1. GeSi3 [P3m1], -1.2% biaxial strain in the (0001) plane: r2SCAN meta-GGA strain component in the direction normal to (0001) 0.364 %
2. ZnCd4S2Se3 [R3m], -1% biaxial strain in the (0001) plane: HSE06 hybrid DFT strain component in the direction normal to (0001) 0.777 %
3. ordered Si0.5Sn0.5 [P63mc], -1.5% equibiaxial strain in (0001): HSE06 hybrid DFT strain component in the direction normal to (0001) 0.627 %
4. dolomite-type MgSrC2O6, -2% equibiaxial strain in (0001): r2SCAN meta-GGA strain component in the direction normal to (0001) 2.555 %